Q: What does RPBE//r2SCAN+rVV10 give for the reaction O-H* + V(NEtMe)4 → O-V(NEtMe)3* + HNEtMe (first ligand exchange) on OH-terminated α-cristobalite SiO2(101), 4.9 single SiOH/nm² (1.63 nm² supercell) (remark: r2SCAN+rVV10 missed its lab check on barriers; a barrierless path may exist; a higher saddle may lie on the way; other bonds change too; the saddle covers only a later part of the step; the saddle covers only part of the step)?
A: The reverse barrier from the adsorbed products is 0.27 eV.

Q: What does RPBE//r2SCAN+rVV10 give for the etch step (*Ge)2(*GeCl)SiCl + Cl(g) → (*Ge)(*GeCl)SiCl2 + *Ge• (Cl• breaking the Si-Ge back bond, from the Si side) on Si0.5Ge0.5(100)-(2×1), with one Cl on each dimer atom (at a site where one Si atom starts bonded to Cl at 2.04, Ge at 2.38, Ge at 2.39, Ge at 2.46 Å, 1.22 nm² cell) (remark: r2SCAN+rVV10 missed its lab check on barriers; a structure isn't fully relaxed; its electronic state is in doubt; one random arrangement of the alloy; semilocal DFT tends to lower or remove radicals' barriers; the saddle may be that of another motion)?
A: The Ea,rev is 0.99 eV.